r2SCAN+rVV10 run on Si-terminated bare CoSi2(111) surface (outermost trilayer Si-Co-Si), surface Si atom (bonded to 3 Co and 2 Si, and to N of the adsorbate; 0.1 Å above the adsorbate-free surface's top heavy atom; one of 3 alike) beside intact adsorbed HfCp(NMe2)3, adsorbed at a surface density of 0.91 × 10¹⁴ per cm² (remark: partly dissociated, with a bond stretched by over 18%) finished: shortest bond length Si-Co = 2.26 Å, longest bond length Si-Co = 2.28 Å, shortest bond length Si-Si = 2.59 Å, longest bond length Si-Si = 2.60 Å, bond length Si-N (to the adsorbate) = 1.87 Å